compound & symmetry & functional & result \\
\hline
ZrCuSiAs-type LaZnAsO & P4/nmm & r2SCAN+rVV10 & volumetric mass density 6.54 g cm⁻³; ΔE vs. competing phases -135 meV per atom; cohesion energy 5.06 eV atom⁻¹ \\
Ca$_{3}$YIn$_{4}$ & P4/mmm & DFT (r2SCAN) & volumetric mass density 4.99 g cm⁻³; ΔE vs. competing phases 6 meV per atom; cohesion energy 3.08 eV atom⁻¹; DOS at E$_{F}$ 0.46 per eV per atom \\